First-principles data

compound  symmetry  method  result
K2SnSe3  P-1  r²SCAN+rVV10 and r²SCAN  α<sub>e</sub> 1.66; binding energy of the electron polaron 34 meV; polaronic electron mass 0.54 m₀; hole Fröhlich coupling constant 3.88; hole polaron stabilization energy 83 meV; average ħω_LO 20 meV
La3InSe6  Cmc21  r²SCAN+rVV10 and r²SCAN  α<sub>e</sub> 1.83; binding energy of the electron polaron 47 meV; polaronic electron mass 1.4 m₀; average ħω_LO 25 meV